First-principles data

When rhombohedral Sb2AsTe [R-3m, No. 166] (on the lattice of Bi2AsTe) is calculated with r²SCAN (remark: doubtful), the density of electronic states g(E) within roughly 0.2 eV on either side of the Fermi level is 0.658 states/eV per atom and the Fermi-surface average of v_F is 9.023 10⁵ m/s. When tetragonal intermetallic Ru2CoPt4Cu [P4/mmm, No. 123] is calculated with HISS, the density of electronic states g(E) within roughly 0.2 eV on either side of the Fermi level is 0.369 states/eV per atom, the degree of spin polarisation around E_F is -30.22 % and the maximum atom-resolved spin moment is 2.753 μB. We ran AM05 on cubic Pu4As3P [Pm-3m, No. 221] (+0.5% biaxial strain in the (001) plane) and found that its density of electronic states g(E) within roughly 0.2 eV on either side of the Fermi level is 3.861 states/eV per atom, its degree of spin polarisation around E_F is 97.34 % and its maximum atom-resolved spin moment is 4.906 μB. When monoclinic barium gold phosphide (Ba3Au2P4) [C2/m, No. 12] is calculated with PBEsol (remark: doubtful), the density of electronic states g(E) within roughly 0.2 eV on either side of the Fermi level is 0.353 states/eV per atom. When monoclinic iron disilicide [C2/m, No. 12] is calculated with r²SCAN, the density of electronic states g(E) within roughly 0.2 eV on either side of the Fermi level is 0.302 states/eV per atom, the isotropic shear modulus μ (Hill approximation) is 126.9 GPa, the modulus of elasticity (Hill average) is 309.2 GPa, the relative total energy (Cmce phase taken as zero) is 135.9 meV/atom, the ν_H is 0.218 and the polycrystalline longitudinal sound velocity is 8.263 km s⁻¹. Experiment gives FeSi2 (Cmce) a Young's modulus of 205 GPa. When orthorhombic intermetallic Mo2RuCo5 [Amm2, No. 38] is calculated with LDA, the density of electronic states g(E) within roughly 0.2 eV on either side of the Fermi level is 0.946 states/eV per atom. When NbMo [Pm-3m] (-3% uniaxial strain along [110]) is calculated with optB88-vdW, the density of electronic states g(E) within roughly 0.2 eV on either side of the Fermi level is 0.598 states/eV per atom, the Fermi-surface average of v_F is 8.349 10⁵ m/s, the strain energy is 9.742 meV/atom and the longitudinal stress in uniaxial tension (+) or compression (−) is -5.976 GPa. When cubic zinc arsenide (Zn4As) [Pm-3m, No. 221] is calculated with vdW-DF2, the density of electronic states g(E) within roughly 0.2 eV on either side of the Fermi level is 0.407 states/eV per atom, the elastic tensor component C11 is 19.29 GPa, the elastic tensor component C12 is 6.50 GPa and the elastic tensor component C44 is -0.50 GPa. When orthorhombic intermetallic MgIrCuZn [Pmmm, No. 47] is calculated with optPBE-vdW, the density of electronic states g(E) within roughly 0.2 eV on either side of the Fermi level is 0.297 states/eV per atom and the Fermi-surface average of v_F is 6.679 10⁵ m/s. When MgRh6Pt [C2/m] (at 2.5 GPa) is calculated with rMS-RPBEl, the density of electronic states g(E) within roughly 0.2 eV on either side of the Fermi level is 1.079 states/eV per atom. We ran SOGGA11 on Hf2Zr2C3O [R-3m] (at 15 GPa) and found that its density of electronic states g(E) within roughly 0.2 eV on either side of the Fermi level is 0.274 states/eV per atom. When Zr2InN [P63/mmc] (+0.5% uniaxial strain along [0001]) is calculated with LDA, the density of electronic states g(E) within roughly 0.2 eV on either side of the Fermi level is 0.408 states/eV per atom. When tetragonal intermetallic Fe5Ga [P4/mmm, No. 123] is calculated with r2SCAN+SOC, the density of electronic states g(E) within roughly 0.2 eV on either side of the Fermi level is 0.639 states/eV per atom, the maximum atom-resolved spin moment is 2.839 μB and the largest magnitude of the atomic orbital moment μ_L is 0.048 μB. When MnAl [Pm-3m] is calculated with r²SCAN, the density of electronic states g(E) within roughly 0.2 eV on either side of the Fermi level is 0.513 states/eV per atom, the Fermi-surface average of v_F is 5.590 10⁵ m/s, the degree of spin polarisation around E_F is -38.59 % and the maximum atom-resolved spin moment is 3.327 μB. Experiment gives MnAl (τ, P4/mmm) an ordered moment of 1.94 μB (for Mn). We ran HSE06 on orthorhombic Ga4AsTe3 [Cmmm, No. 65] and found that its density of electronic states g(E) within roughly 0.2 eV on either side of the Fermi level is 0.245 states/eV per atom. When rhombohedral barium bismuth fluoride (BaBiF6) [R-3m, No. 166] (at 8 GPa) is calculated with PBEsol, the density of electronic states g(E) within roughly 0.2 eV on either side of the Fermi level is 0.371 states/eV per atom.